HSE06 run on interstitial-type N defect near the boundary of non-crystalline Al2O3 on non-crystalline InGa3Zn2O8, 0.7 Å into the amorphous InGa3Zn2O8 from interface 2, bonded to 1 In + 2 O at charge +3, bonded to 1 Ga + 1 O + 2 Zn at charge -1 (remark: one site in one model; the glass itself may hold the carrier; includes a wider rearrangement of the stack; this method missed its lab check) finished: Fermi level above the amorphous InGa3Zn2O8 VBM at which charge states +2 and +1 have equal formation energy = 2.21 eV, CTL (+2/+1) depth below the a-InGa3Zn2O8 CBM = 0.65 eV, Fermi level above the amorphous Al2O3 VBM at which charge states +2 and +1 have equal formation energy = 1.83 eV, CTL (+2/+1) depth below the a-Al2O3 CBM = 3.61 eV, Fermi level above the amorphous InGa3Zn2O8 VBM at which charge states +1 and 0 have equal formation energy = 2.35 eV, CTL (+1/0) depth below the a-InGa3Zn2O8 CBM = 0.51 eV
TASK run on substitutional C on an O site near the amorphous HfO2/amorphous InGa3Zn2O8 interface, distance from interface 2 into the amorphous InGa3Zn2O8: 6.8 Å (remark: one site in one model; a metastable level in HSE06; includes a wider rearrangement of the stack; the same calculation in HSE06 missed its lab check) finished: Fermi level above the amorphous InGa3Zn2O8 VBM at which charge states +3 and +2 have equal formation energy = 1.12 eV, Fermi level above the amorphous InGa3Zn2O8 VBM at which charge states +1 and 0 have equal formation energy = 1.21 eV